Formula, Space group, Theory, Result
AmYbO4, R-3m, r2SCAN, plasma frequency ωp 1.70 eV; rms electron group velocity at EF 2.25 ×10⁵ m/s; ρλ 40.0 ×10⁻¹⁶ Ω m²; smallest principal plasma frequency 0.44 eV; ħω_p (max) 2.06 eV; ρλ product along the best axis 27.3 ×10⁻¹⁶ Ω m²
PdRh2Ni7, P-1, r2SCAN, plasma frequency ωp 4.68 eV; rms electron group velocity at EF 3.18 ×10⁵ m/s; ρλ 8.76 ×10⁻¹⁶ Ω m²; smallest principal plasma frequency 4.61 eV; ħω_p (max) 4.80 eV; ρλ product along the best axis 7.91 ×10⁻¹⁶ Ω m²
Sn3Pt4YSr2, P-4m2, r2SCAN, plasma frequency ωp 3.43 eV; rms electron group velocity at EF 5.15 ×10⁵ m/s; ρλ 22.3 ×10⁻¹⁶ Ω m²; smallest principal plasma frequency 2.33 eV; ħω_p (max) 3.87 eV; ρλ product along the best axis 17.4 ×10⁻¹⁶ Ω m²
Ni5Sb, Cmmm, r2SCAN, plasma frequency ωp 4.02 eV; rms electron group velocity at EF 2.48 ×10⁵ m/s; ρλ 9.91 ×10⁻¹⁶ Ω m²; smallest principal plasma frequency 3.70 eV; ħω_p (max) 4.56 eV; ρλ product along the best axis 8.35 ×10⁻¹⁶ Ω m²
BiY2As, R-3m, r²SCAN+rVV10, plasma frequency ωp 2.39 eV; rms electron group velocity at EF 6.90 ×10⁵ m/s; ρλ 60.1 ×10⁻¹⁶ Ω m²; smallest principal plasma frequency 2.23 eV; ħω_p (max) 2.46 eV; ρλ product along the best axis 57.2 ×10⁻¹⁶ Ω m²
PtLaCaSr2, P4/mmm, r2SCAN, plasma frequency ωp 2.56 eV; rms electron group velocity at EF 3.98 ×10⁵ m/s; ρλ 32.0 ×10⁻¹⁶ Ω m²; smallest principal plasma frequency 2.32 eV; ħω_p (max) 2.99 eV; ρλ product along the best axis 23.1 ×10⁻¹⁶ Ω m²
Ni3Y2Si2, C2/m, r2SCAN, plasma frequency ωp 3.83 eV; rms electron group velocity at EF 3.73 ×10⁵ m/s; ρλ 13.1 ×10⁻¹⁶ Ω m²; smallest principal plasma frequency 2.82 eV; ħω_p (max) 5.13 eV; ρλ product along the best axis 7.59 ×10⁻¹⁶ Ω m²
Sc3Au9Zn2, Immm, r2SCAN, plasma frequency ωp 4.14 eV; rms electron group velocity at EF 5.08 ×10⁵ m/s; ρλ 16.2 ×10⁻¹⁶ Ω m²; smallest principal plasma frequency 3.65 eV; ħω_p (max) 4.72 eV; ρλ product along the best axis 12.2 ×10⁻¹⁶ Ω m²
Al4PdSi, I41/amd, r2SCAN, plasma frequency ωp 3.89 eV; rms electron group velocity at EF 6.30 ×10⁵ m/s; ρλ 21.8 ×10⁻¹⁶ Ω m²; smallest principal plasma frequency 3.87 eV; ħω_p (max) 3.93 eV; ρλ product along the best axis 21.8 ×10⁻¹⁶ Ω m²
Pd8InGe2, Immm, r2SCAN, plasma frequency ωp 4.87 eV; rms electron group velocity at EF 6.80 ×10⁵ m/s; ρλ 15.0 ×10⁻¹⁶ Ω m²; smallest principal plasma frequency 4.46 eV; ħω_p (max) 5.57 eV; ρλ product along the best axis 11.8 ×10⁻¹⁶ Ω m²
YbAsS, Pnma, r2SCAN, plasma frequency ωp 0.95 eV; rms electron group velocity at EF 0.69 ×10⁵ m/s; ρλ 48.6 ×10⁻¹⁶ Ω m²; smallest principal plasma frequency 0.28 eV; ħω_p (max) 1.39 eV; ρλ product along the best axis 26.4 ×10⁻¹⁶ Ω m²
Zr2Te, C2/m, r²SCAN+rVV10, plasma frequency ωp 2.01 eV; rms electron group velocity at EF 2.64 ×10⁵ m/s; ρλ 34.0 ×10⁻¹⁶ Ω m²; smallest principal plasma frequency 1.39 eV; ħω_p (max) 2.68 eV; ρλ product along the best axis 20.7 ×10⁻¹⁶ Ω m²
Pt2B, Fm-3m, r2SCAN, plasma frequency ωp 8.13 eV; rms electron group velocity at EF 11.6 ×10⁵ m/s; ρλ 8.79 ×10⁻¹⁶ Ω m²
CuAl, P212121, r2SCAN, plasma frequency ωp 3.74 eV; rms electron group velocity at EF 5.43 ×10⁵ m/s; ρλ 21.0 ×10⁻¹⁶ Ω m²; smallest principal plasma frequency 3.46 eV; ħω_p (max) 3.91 eV; ρλ product along the best axis 20.0 ×10⁻¹⁶ Ω m²
Ir2Rh, P4/mmm, r2SCAN, plasma frequency ωp 9.20 eV; rms electron group velocity at EF 6.85 ×10⁵ m/s; ρλ 4.18 ×10⁻¹⁶ Ω m²; smallest principal plasma frequency 8.50 eV; ħω_p (max) 9.54 eV; ρλ product along the best axis 3.89 ×10⁻¹⁶ Ω m²
Nb2FeP, P21/m, r2SCAN, plasma frequency ωp 2.35 eV; rms electron group velocity at EF 2.67 ×10⁵ m/s; ρλ 25.5 ×10⁻¹⁶ Ω m²; smallest principal plasma frequency 1.94 eV; ħω_p (max) 2.60 eV; ρλ product along the best axis 21.6 ×10⁻¹⁶ Ω m²
Pd4Cu3In, I4/mmm, r2SCAN, plasma frequency ωp 5.55 eV; rms electron group velocity at EF 8.16 ×10⁵ m/s; ρλ 13.8 ×10⁻¹⁶ Ω m²; smallest principal plasma frequency 5.28 eV; ħω_p (max) 6.06 eV; ρλ product along the best axis 11.7 ×10⁻¹⁶ Ω m²
Sn2Au2Ba, I4/mmm, r2SCAN, plasma frequency ωp 5.77 eV; rms electron group velocity at EF 8.96 ×10⁵ m/s; ρλ 13.6 ×10⁻¹⁶ Ω m²; smallest principal plasma frequency 4.02 eV; ħω_p (max) 6.47 eV; ρλ product along the best axis 11.0 ×10⁻¹⁶ Ω m²
PtPd2Rh, P4/mmm, r2SCAN, plasma frequency ωp 6.71 eV; rms electron group velocity at EF 4.40 ×10⁵ m/s; ρλ 5.82 ×10⁻¹⁶ Ω m²; smallest principal plasma frequency 6.58 eV; ħω_p (max) 6.77 eV; ρλ product along the best axis 5.78 ×10⁻¹⁶ Ω m²
Ta2Mn3S8, Pbam, r2SCAN, plasma frequency ωp 0.79 eV; rms electron group velocity at EF 1.47 ×10⁵ m/s; ρλ 135 ×10⁻¹⁶ Ω m²; smallest principal plasma frequency 0.31 eV; ħω_p (max) 1.17 eV; ρλ product along the best axis 76.6 ×10⁻¹⁶ Ω m²
Ag4RuY5, P4/mmm, r2SCAN, plasma frequency ωp 4.19 eV; rms electron group velocity at EF 4.84 ×10⁵ m/s; ρλ 14.7 ×10⁻¹⁶ Ω m²; smallest principal plasma frequency 4.06 eV; ħω_p (max) 4.25 eV; ρλ product along the best axis 13.7 ×10⁻¹⁶ Ω m²
Sc8P4Se3, C2/m, r2SCAN, plasma frequency ωp 2.79 eV; rms electron group velocity at EF 3.52 ×10⁵ m/s; ρλ 25.3 ×10⁻¹⁶ Ω m²; smallest principal plasma frequency 2.55 eV; ħω_p (max) 2.98 eV; ρλ product along the best axis 22.5 ×10⁻¹⁶ Ω m²
Sn5Sc6, Ibam, r2SCAN, plasma frequency ωp 1.50 eV; rms electron group velocity at EF 1.68 ×10⁵ m/s; ρλ 41.8 ×10⁻¹⁶ Ω m²; smallest principal plasma frequency 1.39 eV; ħω_p (max) 1.64 eV; ρλ product along the best axis 38.5 ×10⁻¹⁶ Ω m²
Sn2InSr, P4/mmm, r2SCAN, plasma frequency ωp 6.29 eV; rms electron group velocity at EF 9.92 ×10⁵ m/s; ρλ 13.0 ×10⁻¹⁶ Ω m²; smallest principal plasma frequency 3.40 eV; ħω_p (max) 7.32 eV; ρλ product along the best axis 9.92 ×10⁻¹⁶ Ω m²